Calculated properties

With r²SCAN, we obtain for TaNiGa (Cmcm) a formation energy from the elements of -0.30 eV/atom. Calculations on orthorhombic Sb₃NbO₇ (C222₁) with mBEEF (remark: doubtful: it includes the strain energy of another functional's geometry) yield a formation energy from the elements of -1.77 eV/atom. With r2SCAN-L, we obtain for CoFeAl (I4mm) (remark: doubtful: it includes the strain energy of another functional's geometry) a formation energy from the elements of -0.30 eV/atom. With GGA-PBEsol, we obtain for tetragonal K₃InF₆ (I4/m) a formation energy from the elements of -2.73 eV/atom. Calculations on Y2Au2In (P4/mbm) with PET-OMAD-S (machine-learned potential) yield a formation energy from the elements of -0.85 eV/atom. Calculations on CsRbPtC2 (P3m1) with r2SCAN+rVV10 yield a formation energy from the elements of -0.17 eV/atom. Calculations on trigonal Cu₃In₂ (P3̄m1) with MACE-MPA-0 (machine-learned potential) yield a formation energy from the elements of 0.04 eV/atom. Calculations on SrMnSO6 (P312) with GGA-PBEsol yield a formation energy from the elements of -1.88 eV/atom.